According to DFT-PBEsol, fcc Al with Ga in place of Al at its Σ7 (321)[-111] symmetric tilt grain boundary (Ga at one atom per 0.30 nm² of GB, loading along the GB normal at 0 K, no Poisson relaxation, 52-site bicrystal cell, narrowest dimension 4.9 Å, GB separation 14 Å, strain from clean bicrystal length L0, σ > 0 in tension) (remark: not fully relaxed; a rearranged structure's, as it has already given way in part) has a normal stress under 22.5% tensile strain of 6.0 GPa and a normal stress under 30% tensile strain of 6.4 GPa. At the optB88-vdW on rev-vdW-DF2 geometries level, an ordered monolayer of the amine C8H19N (R-NH2 → RNH2*, R = octyl) on bare MgO(100) (3.79 molecules per nm², 1 per cell) (remark: not checked against measurements) shows an energy of reaction per attached molecule starting from the unfunctionalised substrate and the gas (negative if downhill) of -1.52 eV. At the LAK on r2SCAN geometries level, an H atom (of a hydroxyl; nearest O at 0.968 and 2.60 Å; its O has Zn at 2.05 Å (which has 5 O), In at 2.26 Å (6 O), In at 2.27 Å (6 O)) at interstitial H (charge +1; as a hydroxyl; nearest metals Zn at 2.5 Å, In at 2.7 Å, In at 2.8 Å, In at 2.8 Å and In at 3.4 Å) in amorphous In-Ga-Zn-O (In:Ga:Zn = 10:1:1) (remark: such values missed their lab check, which had only other elements; a learned potential made the glass) shows a ²H C_Q of 0.299 MHz and a η (EFG) of 0.03. At the RPBE on rescaled r2SCAN geometries level, I at a vacancy trap on the Ti sublattice of titanium trialuminide (TiAl3) (space group I4/mmm, #139) (I coordinated by 3 Ti and 9 Al, one Al displaced from its lattice site onto the Ti sublattice) (remark: not checked against measurements; the lowest interstitial has a host atom off its site, which may take a high barrier to reach; a lower, broken-up form of the interstitial isn't counted) shows an Eb of interstitial I to the vacancy (no ZPE, Eb > 0 for attraction) of 2.99 eV and an I–vacancy binding energy (relative to interstitial I, positive for attraction, with r2SCAN ZPE correction) of 2.99 eV. According to PBEsol ΔSCF on r2SCAN+rVV10 geometries, an N atom (in C10H24N3W; bonded to C and W; accepting an H bond from O; one of 2 alike) of the adsorbed product of the step O-H* + W(NtBu)2(NMe2)2 → O-W(NtBu)2(NMe2)* + HNMe2 on hydroxylated α-Al2O3(0001) surface with 15.3 bridging OH groups per nm² (surface concentration Γ = 0.73 nm⁻²) (remark: not checked against measurements; the product may have lower forms) has a core-level N 1s binding-energy shift (relative to N bonded to C and W in gaseous W(NtBu)2(NMe2)2) of -1.60 eV. According to TASK, interstitial O near the interface of Al2O3 on GaN(0001) (3.8 Å into the amorphous Al2O3 from interface 1, the Ga face, (0001), of GaN against Al2O3, bonded to 2 Al + 1 O at charge 0, bonded to 3 Al at charge -2) (remark: one site in one model; the same calculation in HSE06 missed its lab check) has an effective U for charge state -1 of -0.29 eV. At the rev-vdW-DF2//r2SCAN+rVV10 level, the reaction AsH2C(CH3)3(g) → AsHC(CH3)3* + H* (dissociative adsorption; AsHC(CH3)3 goes to the Ge atom and H to the Sn atom) at the two atoms of one dimer (bare Ge and bare Sn) on otherwise H-covered Ge(001)-2×1 (2.56 nm² cell) (remark: not checked against measurements) shows an adsorption energy before reaction, E(adsorbed) − E(separated) of -1.08 eV and an E_rxn (product vs. separated reactants) of -1.24 eV. At the DD-PBE0 on HSE06 geometries level, a nearest-neighbor Hf_{Al}–Be_{Al} pair in 2H-aluminum nitride (charge -1, spin 1/2, about C1 symmetry, nucleus: Al with 4 N at 1.87 to 1.92 Å, 2.97 Å from the atom with the most spin) shows a ²⁷Al nuclear quadrupole coupling constant (NQCC) of 2.78 MHz and an integrated spin magnetization in the atom's Voronoi volume of 0.095 electrons. According to r2SCAN ΔSCF, an In atom (with a share of the trapped electrons; neighbours O at 2.14, 2.16 and 2.18 Å; nearest metal In at 2.96 Å; 3.56 Å from the defect) at interstitial H (charge -1; as a hydroxyl; nearest metals In at 2.5 Å, Zn at 2.7 Å, Zn at 2.7 Å, In at 3.6 Å and Ga at 3.6 Å) in low-density a-InGaZnO4 model with ρ = 4.75 g·cm⁻³ (remark: not checked against measurements; a learned potential made the glass; metals trap two of the electrons, and in HSE06 such forms are almost never as stable as charge +1; without the cell's charged background, about 0.2 eV higher per unit of positive charge) has an In 3d core-level shift (CLS) from the mean In binding energy in the pristine film of -0.38 eV. At the LDA on r2SCAN+rVV10 geometries level, the short-circuited Pt/BaTiO3/Pt heterostructure (tetragonal P4mm film, all layers (001)-oriented) (monodomain ferroelectric of 17 cation planes with BaO terminations, biaxially strained by -3%, fcc platinum epitaxially strained to it, atomically sharp interfaces) (remark: the same calculation in HSE06 missed its lab check) shows an electron SBH at the interface on the tail side of the polarization vector of 0.30 eV, a Schottky barrier for electrons ΦBn (P toward the contact) of 0.55 eV, a depth of the valence-band maximum below the electrode Fermi level (P away from the interface) of 1.53 eV and an EF − EV at the interface that the polarisation points towards of 1.28 eV. At the r2SCAN+rVV10 level, (001)-oriented polar orthorhombic Hf0.5Zr0.5O2 (space group Pca2_1) between short-circuited (110)-oriented molybdenum electrodes (8 cation planes thick, ordered alloy, bcc Mo strained to fit the film, abrupt single-domain model, polarization counted from cubic fluorite, with Zr in place of all the outermost cations at its top interface, polarized away from the top interface, at the interface that the polarization points toward) (remark: not checked against measurements; the film reconstructed here) shows an interplanar distance from the film's interfacial cation layer to the nearest electrode plane of 2.58 angstrom, a buckling Δz of the first electrode plane of 0.30 angstrom, a net charge of the nearer electrode half by Bader partitioning, normalised to interface area of 0.41 e/nm², a mean QTAIM charge of the outermost O atoms in the film of -1.26 e and a maximum O–cation rumpling at the film's termination (positive for O outward) of 1.11 angstrom. At the ωB97M-V/SMD//B3LYP-D4 level, the second transition state in the aqueous oxidation of the Si-Si bond of Si(OH)3-SiH2PH2 (a cluster model of phosphorus-doped silicon) by H2O2 (3 further explicit waters, etchant at 1 mol/L, multistep oxidation; at this point: H transfer) shows a Wiberg bond index of the Si–Si bond to the leaving group of 0.82, an IAO charge on the central Si atom of 1.54 e and an IAO partial charge of the leaving silicon atom of 0.27 e. At the rev-vdW-DF2 level, the reaction Si3H8* → SiH3SiHSiH3* + H* on Si-terminated CoSi2(111) precovered with 2.7 Me-amd per nm² (1.49 nm² cell, Me-amd: N,N'-dimethylacetamidinate) (remark: not checked against measurements; the layer rearranges into a lower form than its reference; the layer has a lower arrangement that the search missed) shows a reaction energy for separately adsorbed reactants and products of -0.39 eV. At the DFT-HSE06 level, an Ag_{Hf} center in HZO (HfZrO4) (space group Pc, #7) (polar orthorhombic phase, Hf and Zr in alternate (001) planes, charge +1, spin 1, about C1 symmetry, nucleus: O with 2 Zr at 2.18 to 2.27 Å, 1 Hf at 2.24 Å, 1 O at 2.35 Å and 1 Ag at 2.52 Å, with the most spin) (remark: a lower, rearranged state exists) shows an a_iso(¹⁷O) of -23.7 MHz, an anisotropic ¹⁷O hyperfine coupling constant b (A∥ = a + 2b) of -57.1 MHz, a quadrupolar coupling constant χ of oxygen-17 of -12.8 MHz, a quadrupole asymmetry parameter of 0.12, an integrated spin magnetization in the atom's Voronoi volume of 0.737 electrons and a Ns↑ − Ns↓ in the atom's PAW sphere of 0.011 electrons. At the r2SCAN on r2SCAN+rVV10 geometries level, intact adsorbed GaCl3 on hydroxylated monoclinic HfO2(-111), with 2.3 terminal OH and 2.3 bridging OH per nm² (coverage 0.76 per nm²) shows a vacuum-level shift upon adsorption (vs. the adsorbate-free surface) of 0.61 eV. According to PBEsol on r2SCAN geometries, Si diffusion via vacancies in Ru2Al3 (space group I4/mmm, #139) (starting from Si_Ru + V_Ru, lowest-energy pair with Si moved to the Al site) (remark: not checked against measurements; may not be converged with the cell's size; the host rearranges differently round the pair and the lone vacancy) has a vacancy–solute binding energy, positive for attraction of 1.15 eV.